Computed values

bare Rh(111) surface, ordered monolayer of the carboxylic acid C12H24O3 (R-COOH → RCOO* + ½ H2, R = 11-hydroxyundecyl), 5.36 molecules per nm², 1 per cell
functional: rev-vdW-DF2
remark: this kind of calculation missed its lab check
molecular layer thickness, taken as the vertical distance from the uncoated surface's top atom to the layer's top atom, H not counted: 17.5 angstrom

H-doped Zn2SnO4 (P4122), 3.12% H_O, 1.5×10²¹ cm⁻³, periodic array of neutral dopants, site beside 3 Zn and 1 Sn, at the undoped r2SCAN lattice, site symmetry 1, no spin-orbit coupling
functional: TASK on r²SCAN geometries
remark: the same calculation in HSE06 missed its lab check
calculated Δ(EC − EV) of the pristine host with the same density n of jellium-compensated electrons: -0.055 eV
upward shift of the absorption onset energy (pristine host, same electron density, uniform neutralising background): 1.244 eV
optical effective mass of the undoped host with the same number of electrons added in a jellium background: 0.481 m_0
unscreened Drude plasma energy with the dopants replaced by jellium at the same free-electron density: 2.10 eV

H-terminated Si(100)-(2×1) (one H per dimer atom), band of the Si-H stretch of SiH bonded to three Si (the lower in wavenumber of 2 such; 3 modes per cell) at the reacting site after the step Si-H* + Hf(MeCp)2Me(OMe) → Si-Hf(MeCp)2(OMe)* + CH4, 1.2 nm² cell
functional: GGA-PBEsol
remark: the product may have lower forms
⟨d⟩ of the stretching bonds: 1.510 angstrom

single Ru adatom on monolayer h-BN under 1.5% of biaxial tension
functional: HSE06//r²SCAN+rVV10
remark: the same calculation in r2SCAN+rVV10 missed its lab check on barriers
Ed (hopping, easiest direction): 0.340 eV

Pca2₁ Hf0.75Zr0.25O2 with an uncompensated oxygen-vacancy concentration of 6.25% of the O sublattice, stress-free, one quasi-random Hf24Zr8O60 cell, uniform polarization reversal with the polar and spacer layers swapping roles
functional: GGA-PBEsol
remark: not checked against measurements; an electronic state is unsure
relative energy of the reversed state (initial state = 0, dopants not redistributed): 19.8 meV per formula unit

the reaction SiH3N(CH3)2* → SiH2N(CH3)2* + H* on Si-terminated IrSi(011) (axes b < a < c) precovered with 19.1 Ir per nm², 1.57 nm² cell
functional: harmonic transition-state theory on rev-vdW-DF2
remark: this method missed its lab check on clean surfaces' barriers; the saddle is mainly another motion than the bond's breaking; may be too fast, as any rise to the separated fragments isn't counted
log10 of the fraction of gas-phase collisions with the surface that lead to reaction at 300 °C: 0.0

bare TiN(100) surface, Si atom (in Cl2Si; bonded to 2 Cl, and to N and Ti of the surface) of the adsorbed product of the step SiCl3* → SiCl2* + Cl* (earlier: Si2Cl6 dissociates at its bond to SiCl3; SiCl3 = trichlorosilyl), coverage 0.86 per nm²
functional: RPBE ΔSCF on r²SCAN+rVV10 geometries
remark: its lab check passed, but had no case like this; the program warned about the relaxation's electronic state; the product may have lower forms
Si 2p3/2 core-level binding energy relative to EF (calibrated against one experimental peak): 101.03 eV

hydroxylated (111) surface of MgO with a bridging OH coverage of 13.1 nm⁻², W atom (in F5W; bonded to 5 F, and to O of the surface) of reacted WF6 (split into F5OW (with O from the slab, with no bond to the surface) and F (on Mg)), coverage 1.09 per nm²
functional: r²SCAN ΔSCF on r²SCAN+rVV10 geometries
remark: not checked against measurements; other products may be lower; less sure for a transition metal in a compound
initial-state contribution to the tungsten 4f7/2 chemical shift from tungsten with 6 bonded fluorine neighbours in WF6 vapour: -4.86 eV

O2 molecule at an interstitial site in amorphous InGaZnO with an In:Ga:Zn ratio of 1:4:1, Fermi level at the conduction band minimum, against O2 gas
functional: HISS
remark: a learned potential made the glass; not checked against measurements, and a related check on crystals missed; without dispersion
standard deviation of the formation energy across sites adjacent to voids in charge state 0: 0.46 eV
standard deviation of the formation energy across sites adjacent to voids in charge state -1: 0.41 eV
standard deviation of the formation energy across sites adjacent to voids in charge state -2: 0.25 eV

amorphous Ga-Zn oxide (Ga:Zn = 5:1), O atom (bonded to 2 Ga; 2.38 Å from the defect) at interstitial H (charge -1; as a hydroxyl; nearest metals Zn at 2.5 Å, Ga at 2.5 Å, Zn at 2.6 Å, Ga at 2.8 Å and Ga at 3.0 Å)
functional: LAK on r²SCAN geometries
remark: such values missed their lab check; a learned potential made the glass; metals trap two of the electrons
¹⁷O quadrupole coupling C_Q (eQV_zz/h): 5.27 MHz

Ir(C2H3N3)(OH)(H2O)4²⁺ (aq), octahedral, singlet, ligand bound by 1 ring N, protonated at ring N; ligand, in any protonation state: 1,2,4-triazole
functional: ωB97M-V/SMD//B3LYP-D4 with no outer waters
Ir–N(ring) WBI: 0.53
Wiberg bond index (WBI) between Ir and the hydroxo ligand: 0.58
min. Ir–O(aqua) Wiberg bond order (WBO): 0.28
largest Ir–water Wiberg bond order: 0.39

Si-terminated NiSi2(111) with B at the transition state for inward diffusion, 2.0 B atoms/nm², between its most stable site up to 2.58 Å deep and that 2.58 to 5.16 Å deep
functional: rev-vdW-DF2
remark: the saddle leads to a state with a displaced host atom
maximum host-atom displacement Δr_max: 0.72 angstrom
elastic energy of the host crystal: 1.70 eV

wurtzite ZnO (P63mc, hexagonal), bromine substituting for oxygen, charge +1, no free-carrier scattering, averaged over directions
functional: HSE06 (partly with r²SCAN force constants) + T-matrix and Boltzmann transport
remark: the same calculation in r2SCAN missed its lab check on dopants that give free carriers; the defect's scattering is probably a little low
lattice thermal conductivity at 300 K for a defect concentration of 1 × 10¹⁷ cm⁻³: 54.1 W m⁻¹ K⁻¹
lattice thermal conductivity at 300 K for a defect concentration of 1 × 10¹⁸ cm⁻³: 53.5 W m⁻¹ K⁻¹
κ_lat(300 K) at a defect concentration of 1×10¹⁹ cm⁻³: 48.9 W m⁻¹ K⁻¹
lattice thermal conductivity (LTC) with 1 × 10^20 defects/cm^3 at T = 300 K: 33.4 W m⁻¹ K⁻¹
κph (T = 300 K, n_def = 1 × 10²¹ cm⁻³): 15.0 W m⁻¹ K⁻¹

ferroelectric orthorhombic HfO2, vacancy-lanthanum pair (V_O–La_Hf), charge 0, spin 1/2, on the O site with 3 Hf at a mean 2.10 Å, about C1 symmetry, nucleus: La with 7 O at 2.30 to 2.82 Å, part of the defect, 3.68 Å from the atom with the most spin
functional: PBEsol on HSE06 geometries
remark: hardly checked against measurements for such a metal; the electron may be partly the host's own; the isotropic part lacks core polarization
A_iso(¹³⁹La): 382 MHz
¹³⁹La dipolar hyperfine term A_dip (A∥ = A_iso + 2A_dip): 44.2 MHz

amorphous SiO2 with 4.1 F per nm², ligand transfer F* + Zn(CH3)2 → CH3* + ZnF(CH3), which hands CH3 to a top Si atom (originally bonded to 3 O and 1 F), 1.45 nm² cell
functional: transition-state theory on ωB97M-V//r²SCAN+rVV10 with a CCSD(T) cluster correction
remark: r2SCAN+rVV10 missed its lab check on barriers; one patch of a glass that a learned potential made; the surface is metastable, as it has a lower form
base-10 logarithm of the forward rate per unoccupied site in s⁻¹, from the gas at 1 Torr, 150 °C: -13.3
base-10 logarithm of the forward rate per unoccupied site in s⁻¹, from the gas at 1 Torr, 250 °C: -10.5
base-10 logarithm of the forward rate per unoccupied site in s⁻¹, from the gas at 1 Torr, 350 °C: -8.5
common logarithm of the elementary-step rate constant in s⁻¹ at 150 °C, referenced to the adsorbed state: -6.8
common logarithm of the elementary-step rate constant in s⁻¹ at 250 °C, referenced to the adsorbed state: -3.2
common logarithm of the elementary-step rate constant in s⁻¹ at 350 °C, referenced to the adsorbed state: -0.8

the aqueous cleavage of the Si-N bond of Si(CH3)3-NHSiH3 (a cluster model of SiCN) by HF2⁻ with NH4⁺, 3 further explicit waters, etchant at 1 mol/L, its parts already together, direct path with no adduct
functional: ωB97M-V/C-PCM//B3LYP-D4
remark: this method missed its lab check; the change with temperature is unreliable; ωB97M-V's Si-N barriers are far below those from measured etch rates
lg(k/s⁻¹) per bond from Eyring theory at 80 °C and c(preassociated etchant) = 1 mol/L: -0.8

rutile SnO2 (P42/mnm, tetragonal), chromium substituting for tin, in its lowest form at each charge
functional: r²SCAN
remark: the supercell may bias an open shell's anisotropy; not checked against measurements
rate of change of formation energy with (001) in-plane biaxial tensile strain at charge 0: 113 meV/%
dE_f/dε (uniaxial stress ∥ [100], tensile ε > 0, q = 0): 23 meV/%

first intermediate in the aqueous oxidation of the Si-H bond of SiH2(OH)-H by peracetic acid, 3 further explicit waters, etchant at 1 mol/L, multistep oxidation; at this point: adduct
functional: B3LYP-D4/C-PCM
Si–H distance to the leaving group: 1.492 angstrom

a bilayer of BiTeI (Te-Bi-I from the bottom) on BiTeI (I-Bi-Te from the bottom) with its upper layer shifted 1/6 of the cell's long diagonal from AcB BaC stacking, sites lettered from the bottom, anions in capitals, AcB CbA is at 1/3
functional: r²SCAN+rVV10
remark: not checked against measurements
E − E(AcB CbA): 60.65 meV per unit cell
van der Waals gap (distance between facing atomic planes): 3.769 angstrom

baddeleyite (ZrO2), interstitial carbon atom, net spin 0 μB at charge +2 and 1 μB at charge +1
functional: DD-r²SCAN + one-dimensional multiphonon theory with HSE06 coupling
remark: one charge is never the lowest (negative U); the host also self-traps holes; depends on where the coupling is taken; such values missed their lab check badly, and real capture can be far faster
σp (direct multiphonon, 300 K, q = +1): 5.2e-24 cm²

tin-doped ZrO2, monoclinic P21/c polymorph, 6.25% cation-site doping, clamped to the polar phase's (111) plane at +2% biaxial strain, in its own lowest orientation, one quasi-random Zr30Sn2O64 cell
functional: DFT-LDA
remark: not checked against measurements
shortest lattice parameter of the pseudocubic cell: 4.925 angstrom
intermediate pseudocubic lattice constant: 5.077 angstrom
longest pseudocubic lattice constant: 5.293 angstrom

(OH + H)/AlN(10-10) (one Al-OH bond per top Al, one N-H bond per top N), Br atom (no bond to the surface; accepting 2 H bonds from N, accepting 2 H bonds from O) of reacted HBr (split into Br (with no bond to the surface) and H (on O)), coverage 1.08 per nm²
functional: r²SCAN ΔSCF on r²SCAN+rVV10 geometries
remark: its lab check passed, but had no case like this; the surface is metastable, as it has a lower form; other products may be lower
BE(Br 3d5/2) relative to E_vac of the surface prior to adsorption (single-line experimental calibration): 72.91 eV

non-polar orthorhombic (Pbcn) Hf0.5Zr0.5O2 with Ta on 12.5% of the cation sites and N on 6.25% of the anion sites, stress-free, one quasi-random Hf14Zr14Ta4O60N4 cell
functional: r²SCAN+rVV10
ECN of O: 2.9
average bond distance of O to its bonded neighbors: 2.082 angstrom
ECN of N: 2.6
average bond distance of N to its bonded neighbors: 2.001 angstrom

intermediate in the gas-phase ligand-exchange reaction Sn(C2H5)Cl + Zn(C2H5)2 → Sn(C2H5)2 + Zn(C2H5)Cl, singlet, with both the old and the new bonds, off the path
functional: PW6B95-D3(BJ)//ωB97X-D3(BJ)
remark: not checked against measurements
ΔH_298 with respect to the isolated reactants: -63.4 kJ/mol

H2O on Si/Ti-terminated Ti5Si3(0001)
functional: r²SCAN+rVV10//rev-vdW-DF2
remark: the same calculation in rev-vdW-DF2 missed its lab check on binding energies; run without spin, with rev-vdW-DF2's change with spin added; the program warned about an electronic state
Gibbs free energy change on adsorption (harmonic) at 200 °C and 10 Pa: 0.06 eV
Gibbs free energy change on adsorption (harmonic) at 300 °C and 10 Pa: 0.28 eV
Gibbs free energy change on adsorption (harmonic) at 400 °C and 10 Pa: 0.49 eV

bare hexagonal La2O3(0001), ordered monolayer of the sulfonic acid C8H18O3S (R-SO3H → RSO3* + H*, R = octyl, H* on a surface anion), 4.99 molecules per nm², 2 per cell
functional: rev-vdW-DF2
remark: this kind of calculation missed its lab check; such changes were mostly too negative; includes a rearrangement of the surface
WF shift vs. uncoated substrate (flat-band vacuum-level step): -1.58 eV

w-ZnO:Ca with Ca at 25% of cation sites, (0001) film at +3% biaxial strain, one quasi-random Zn36Ca12O48 cell
functional: GGA-PBEsol
remark: not checked against measurements
static relative permittivity εr normal to c at constant strain: 9.90
low-frequency dielectric constant for E ∥ c, clamped cell: 12.44

wet-etch step in which aqueous F⁻ breaks the In-N bond of the InN cluster model InCl2(H2O)-NHIn(OH)2(H2O), 3 further explicit waters, etchant at 1 mol/L, a path on which the metal first binds the new group
functional: B3LYP-D4/C-PCM
remark: this method missed its lab check; the metal has fewer neighbors than in many solids, so may react far more easily than its film; the metal may hold too few waters; ωB97M-V's barriers on metals are below measured ones; forms with a further bridge, which can be much lower, were left out
free energy difference at 25 °C between the two points that fix the ωB97M-V barrier (upper minus lower): 71.5 kJ/mol

(-201)-cut slab of θ-Al2O3 (C2/m) with 6 cationic layers and vacuum on both sides, indexed on a 11.8 × 2.9 × 5.6 Å cell, 2×1 cell, with 4 H2O taken up on each face per 41 Å² cell
functional: r²SCAN on r²SCAN+rVV10 geometries
remark: the same calculation in r2SCAN+rVV10 missed its lab check
surface energy per unit area (mean of both faces, relative to the crystal and free H2O at 0 K): -0.8 J m⁻²
adsorption energy per H2O relative to the bare film (negative if favorable): -1.445 eV

interstitial H in amorphous In-Mg-O with an In/Mg atomic ratio of 5/1
functional: r²SCAN
remark: a learned potential made the glass; not checked against measurements; in r2SCAN it would probably ionise first at some sites
standard deviation over sites of the lowest single-hop migration barrier for H moving between metal atoms, charge state -1: 0.47 eV

Al2O3 film on the Al0.25Ga0.75N(0001) substrate, Al atom (bonded to 5 O at 1.81 to 1.98 Å and 1 F at 2.10 Å; bonded to the added F; 1.8 Å into the amorphous Al2O3 from the interface at the Ga face (0001) of Al0.25Ga0.75N) at an O vacancy with added F (charge +1; 0.8 Å into the amorphous Al2O3 from the interface at the Ga face (0001) of Al0.25Ga0.75N) in a stack
functional: PBEsol ΔSCF on HSE06 geometries
remark: atoms' shifts narrowly missed their lab check; one small model of the interface; the glass has partly ordered; the frozen core made Al's shifts 12% off in test molecules
Al 2p core-level shift relative to the same atom in the defect-free structure: 0.85 eV
Al 2p ΔBE, initial-state part (with defect minus without, same atom): 0.79 eV
final-state component of the Al 2p CLS vs. the same atom in the defect-free cell: 0.06 eV

amorphous indium gallium oxide with an atomic In:Ga ratio of 3:1, In atom (neighbours O at 2.08, 2.09, 2.13, 2.21, 2.21 and 2.64 Å; nearest metal Ga at 3.25 Å; 2.59 Å from the defect) at interstitial H (charge +1; as a hydroxyl; nearest metals Ga at 2.2 Å, In at 2.6 Å, In at 2.6 Å, In at 2.7 Å and In at 2.7 Å)
functional: LAK on r²SCAN geometries
remark: such values missed their lab check, which had only other elements; a learned potential made the glass
indium-115 quadrupolar coupling C_Q: -134 MHz
electric field gradient asymmetry parameter: 0.53